HSE06+D3 gives perovskite KNiF3 (Pm-3m) an elastic constant C33 of 168 GPa, an elastic constant C44 of 39.1 GPa and an elastic constant C66 of 39.1 GPa.